Lu6WO12 (space group R-3), temperature: 300 by Boltzmann equation in PET-MAD, on a structure that the potential relaxed and DFT didn't => share of the lattice thermal conductivity that is tunnelling between modes at 300 K by the Boltzmann equation in a learned potential 12.82 %, share of the heat-carrying phonons' scattering that is by four-phonon collisions at 300 K by the Boltzmann equation in a learned potential 10.2 %, free path beyond which half of the heat is carried at 300 K by the Boltzmann equation in a learned potential 27.8 nm, lattice thermal conductivity along a at 300 K by the Boltzmann equation in a learned potential 3.38 W/(m K), lattice thermal conductivity along b at 300 K by the Boltzmann equation in a learned potential 3.38 W/(m K), lattice thermal conductivity along c at 300 K by the Boltzmann equation in a learned potential 5.08 W/(m K)
PaFeCo4 (space group P-6m2) by OFR2 => volume 13.2 Å³/atom
MgGe2B12 (space group Pnma) by r2SCAN+rVV10 => net moment 0.00 μB/atom
Cs6InSb3 (space group P21/m), temperature: 300 by Boltzmann equation in r2SCAN+rVV10 => mean lattice thermal conductivity in r2SCAN with dispersion forces at 300 K 0.31 W/(m K), lattice thermal conductivity in its worst direction at 300 K by the Boltzmann equation in r2SCAN 0.29 W/(m K), ratio of the best direction's lattice thermal conductivity to the worst's at 300 K by the Boltzmann equation in r2SCAN 1.18, mean width of the phonons, as a share of their frequency, at 300 K by the Boltzmann equation in r2SCAN 4.51 %, share of the lattice thermal conductivity that is tunnelling between modes at 300 K by the Boltzmann equation in r2SCAN 34.66 %
FeMo3S4 (space group P-1) by r2SCANh => band gap by r2SCANh 1.00 eV, excess of the least direct gap over the band gap by r2SCANh 0.08 eV
rock-salt InP (space group Fm-3m) by phonons alone in r2SCAN, at 300 K => mean free path of electrons at 300 K in r2SCAN, with any correction for spin-orbit coupling 2.9 nm, phonon-limited resistivity at 300 K 40.39 μΩ cm
KNiO2 (space group C2/m) by r2SCAN+U => density 4.56 g/cm³, energy above competing phases 54 meV/atom
ZrNb2WO4(AsO4)4 (space group I4) by HSE06 with spin-orbit coupling where it matters, averaged at 300 K, over all directions => mean hole mass in HSE06 4.56 mₑ
Be2AlF7 (space group P312) by DFT-r2SCAN => volume 11.6 Å³/atom
RbBaSb (space group Pnma), temperature: 300 by Boltzmann equation in PET-MAD, on a structure that the potential relaxed and DFT didn't => mean lattice thermal conductivity at 300 K by the Boltzmann equation in a learned potential 0.75 W/(m K), lattice thermal conductivity in its best direction at 300 K by the Boltzmann equation in a learned potential 0.80 W/(m K), lattice thermal conductivity in its worst direction at 300 K by the Boltzmann equation in a learned potential 0.69 W/(m K), ratio of the best direction's lattice thermal conductivity to the worst's at 300 K by the Boltzmann equation in a learned potential 1.16, mean lattice thermal conductivity with one isotope of each element at 300 K by the Boltzmann equation in a learned potential 0.75 W/(m K), mean width of the phonons, as a share of their frequency, at 300 K by the Boltzmann equation in a learned potential 3.20 %
MgAs2Cl2 (space group R-3m) by DFT-HSE06 => least vertical distance from the electrons' band to the next, near its edge, in HSE06, up to 5 eV 1.44 eV
ordered W0.75Mo0.25 (space group Pm-3n), (211)-oriented surface by r2SCAN+rVV10 => work function 4.52 eV